Calculated properties

Calculations on gaseous RhBr(CO)3 (name: bromotricarbonylrhodium) with ωB97X-D3(BJ) yield a largest C-Rh-C angle of 173 degrees.